Computed values

PBEsol predicts that SrMgVO4 (I4mm) has a net spin moment of 0.12 μB/atom.